Computed values

CoMoTa2 in P4/mmm; MACE-MPA-0 (machine-learned potential); K0: 203 GPa
SbSe3Sn2Te in C2; SevenNet-0 (machine-learned potential); K0: 25 GPa
AsI6Li2Tl in R-3; PET-MAD-S 1.6 (machine-learned potential); K0: 13 GPa
As6TaW5 in Amm2; PET-OMAD-S (machine-learned potential); K0: 202 GPa
GaInTe in P3m1; MACE-MPA-0 (machine-learned potential); K0: 26 GPa
Al10NiPtTi2 in I4/mmm; HSE06; K0: 122 GPa
CaHfIr in P4/nmm; PBEsol; K0: 75 GPa
CoGaLiTa in F-43m; PBEsol; K0: 170 GPa
Pt5Sn in Cmmm; PBEsol; K0: 248 GPa
CaCoGa4 in Pmma; PBEsol; K0: 81 GPa
HfV3 in Fm-3m; PBEsol; K0: 161 GPa
CuNi8 in I4/mmm; PBEsol; K0: 223 GPa
La2PtSe in R-3m; PBEsol; K0: 71 GPa
CdHg2MgS4 in I-42m; r2SCAN; K0: 59 GPa
Zr4Sn in Imma; HSE06; K0: 105 GPa
IrCoGa2 in P4/mmm; PET-OMat-S (machine-learned potential); K0: 188 GPa
Al6CaPt2Sr in Amm2; r2SCAN; K0: 83 GPa
BiCa3NSbSc in C2/c; PET-OMat-S (machine-learned potential); K0: 53 GPa
In3Mg3Pd2Ru in P-62m; r2SCAN; K0: 92 GPa
Si3Ti2V2 in C2/m; MACE-MPA-0 (machine-learned potential); K0: 152 GPa
In5Ga2PSb6 in R3m; PBEsol; K0: 47 GPa
AsAu3H3La3P2 in R3; r2SCAN; K0: 87 GPa
AgAu2Pd6 in C2/m; PBEsol; K0: 187 GPa
MgZn2Zr in P4/mmm; PBEsol; K0: 81 GPa
wulfenite (MoO4Pb); PET-OMat-S (machine-learned potential); K0: 66 GPa; vs observed: bulk modulus 70.8 GPa (wulfenite, single crystal, 298 K, adiabatic)
AlW5 in C2/m; EAM (force field); K0: 231 GPa
BiCd2SbTl6 in Pm; SevenNet-0 (machine-learned potential) (remark: doubtful: it relaxed to a cell whose proportions differ from the given one's by over 8%); K0: 25 GPa
CsPdRbSe2 in Imm2; PET-OMAD-S (machine-learned potential); K0: 28 GPa
Cr2Fe6Mn3Mo in Immm; r2SCAN (remark: doubtful); K0: 104 GPa
AuC3V4 in P6_3/mmc; HSE06; K0: 255 GPa
Ag7Rh in Fm-3m; SOGGA; K0: 141 GPa
Ge5NaSi in Cmc2_1; r2SCAN (remark: doubtful: the k-mesh, or the interpolation on it, may be too coarse); K0: 51 GPa